| crystal | case | theory | remark | result |
|---|---|---|---|---|
| InAs (space group F-43m) doped with 6.6×10²⁰ cm⁻³ Cd occupying 3.7% of the In sublattice | periodic array of neutral dopants, at the undoped r2SCAN+rVV10 lattice, no spin-orbit coupling | LAK on r2SCAN geometries | not checked against measurements | Fermi level below the valence band edge 0.192 eV; Fermi level below the conduction band edge 0.755 eV |
| SiGe (space group F-43m) doped with 8.7×10²⁰ cm⁻³ Al occupying 3.7% of the Ge sublattice | ordered alloy, periodic array of neutral dopants, at the undoped r2SCAN lattice, no spin-orbit coupling | TASK on r2SCAN geometries | not checked against measurements | Fermi level below the valence band edge 0.353 eV; Fermi level below the conduction band edge 1.385 eV |
| Si3Ge (P-4m2) with Al on 1.56% of the Ge sites (1.9×10²⁰ cm⁻³) | ordered alloy, periodic array of neutral dopants, at the undoped r2SCAN lattice, no spin-orbit coupling | LAK on r2SCAN geometries | not checked against measurements | Fermi level below the valence band edge (undoped host with as many holes in rigid bands) 0.120 eV; density of states at the Fermi level (undoped host with as many holes in rigid bands) 2.6e+21 per eV per cm³ |
| 2H-MoS2 (P63/mmc) with 12.5% of the Mo atoms replaced by V (2.3×10²¹ cm⁻³) | bulk layered crystal, periodic array of neutral dopants, at the undoped r2SCAN+rVV10 lattice, no spin-orbit coupling | LAK on r2SCAN+rVV10 geometries | not checked against measurements | Fermi level below the valence band edge (undoped host with as many holes in jellium) 0.716 eV |
| Fd-3m Si_(1−x)Al_x with x = 1.85% (9.2×10²⁰ substitutional Al atoms per cm³) | periodic array of neutral dopants, at the undoped r2SCAN lattice, no spin-orbit coupling | TASK on r2SCAN geometries | not checked against measurements | Fermi level below the valence band edge (undoped host with as many holes in rigid bands) 0.323 eV; density of states at the Fermi level (undoped host with as many holes in rigid bands) 4.5e+21 per eV per cm³ |
| 4H-SiC (P63mc) with Ga on 1.56% of the Si sites (7.6×10²⁰ cm⁻³) | periodic array of neutral dopants, site beside 4 C (hexagonal), at the undoped r2SCAN lattice, site symmetry 3m, no spin-orbit coupling | LAK on r2SCAN geometries | not checked against measurements; another form is close in energy, and other methods may prefer it | Fermi level below the valence band edge (undoped host with as many holes in jellium) 0.137 eV |
| InP (F-43m) with Ge on 3.12% of the P sites (6.1×10²⁰ cm⁻³) | periodic array of neutral dopants, at the undoped r2SCAN+rVV10 lattice, no spin-orbit coupling | LAK on r2SCAN geometries | not checked against measurements | Fermi level below the valence band edge 0.131 eV; Fermi level below the conduction band edge 1.604 eV |
| Si3Ge (P-4m2) with Ga on 3.12% of the Ge sites (3.8×10²⁰ cm⁻³) | ordered alloy, periodic array of neutral dopants, at the undoped r2SCAN lattice, no spin-orbit coupling | LAK on r2SCAN geometries | not checked against measurements | Fermi level below the valence band edge (undoped host with as many holes in rigid bands) 0.182 eV; density of states at the Fermi level (undoped host with as many holes in rigid bands) 3.4e+21 per eV per cm³ |
| crystalline Si3Ge (P-4m2) with 1.9×10²⁰ cm⁻³ of B impurities at 1.56% Ge-site occupancy | ordered alloy, periodic array of neutral dopants, at the undoped r2SCAN lattice, no spin-orbit coupling | TASK on r2SCAN geometries | not checked against measurements | Fermi level below the valence band edge (undoped host with as many holes in jellium) 0.138 eV |
| SiGe (space group F-43m) doped with 8.7×10²⁰ cm⁻³ Ga occupying 3.7% of the Si sublattice | ordered alloy, periodic array of neutral dopants, at the undoped r2SCAN lattice, no spin-orbit coupling | TASK on r2SCAN geometries | not checked against measurements | Fermi level below the valence band edge (undoped host with as many holes in rigid bands) 0.364 eV; density of states at the Fermi level (undoped host with as many holes in rigid bands) 3.9e+21 per eV per cm³ |
| boron-doped 4H-SiC (P6_3mc) containing 1.3×10²¹ cm⁻³ of substitutional B_Si (2.78% of that sublattice) | periodic array of neutral dopants, site beside 4 C (hexagonal), at the undoped r2SCAN lattice, site symmetry 3m, no spin-orbit coupling | HSE06 on r2SCAN geometries | not checked against measurements; another form is close in energy, and other methods may prefer it | Fermi level below the valence band edge (undoped host with as many holes in rigid bands) 0.204 eV; density of states at the Fermi level (undoped host with as many holes in rigid bands) 9.9e+21 per eV per cm³ |
| substitutional Ge_(1−x)Tl_x (Fd-3m, x = 3.12%, [Tl] = 1.4×10²¹ cm⁻³) | periodic array of neutral dopants, at the undoped r2SCAN lattice, no spin-orbit coupling, conduction band edge taken at L | r²SCAN | not checked against measurements | Fermi level below the valence band edge (undoped host with as many holes in rigid bands) 0.495 eV; density of states at the Fermi level (undoped host with as many holes in rigid bands) 4.8e+21 per eV per cm³ |